Computed values

| Crystal | Case | Theory | Remark | ¹⁷O quadrupolar coupling constant C_Q [MHz] | Asymmetry parameter of the nuclear quadrupole interaction |
|---|---|---|---|---|---|
| a-InGaZnO₄ (cooling rate 3 K/ps) | O atom (bonded to 1 In, 1 Ga and 1 Zn; 3.80 Å from the defect) at interstitial H (charge -1; as a hydroxyl; nearest metals Zn at 2.2 Å, In at 2.6 Å, Ga at 2.6 Å, In at 2.7 Å and In at 2.8 Å) | r2SCAN meta-GGA | such values missed their lab check; a learned potential made the glass; metals trap two of the electrons, and in HSE06 such forms are almost never as stable as charge +1; includes a lasting rearrangement of the glass | 4.15 | 0.36 |